1. Ge4Zn2O4Br3Cl [P1], at 2 GPa: r²SCAN+rVV10 volume 17.4 Å³ per atom